Calculated properties

[r2SCAN+rVV10] substrate-free Hf0.5Zr0.5O2 film 8 cation layers thick, cut parallel to the (110) plane of the tetragonal P42/nmc crystal, indices based on a 3.6 × 3.6 × 5.2 Å unit cell, alternating Hf/Zr layers, 2 substitution(s) of 2 F for one O per 26 Å² on each side (remark: not checked against measurements; it may have no barrier to the lower form; only metastable): surface stress along the cell's 5.06 Å edge (positive if tensile) = 0.05 N/m, surface stress perpendicular to the cell's 5.06 Å edge (positive if tensile) = -2.78 N/m, magnitude of the shear surface stress along the cell's 5.06 Å edge = 0.04 N/m
[r2SCAN+rVV10] Pca2_1 ZrO2 (101) slab in vacuum (4 cation layers), polar along c, F⁻ addition (positive face) paired with O-to-F exchange (negative face), 1 of each per cell, in-plane area 37 Å² (remark: not checked against measurements): surface stress along the cell's 5.06 Å edge (positive if tensile) = -0.56 N/m, surface stress perpendicular to the cell's 5.06 Å edge (positive if tensile) = 2.65 N/m, magnitude of the shear surface stress along the cell's 5.06 Å edge = 0.20 N/m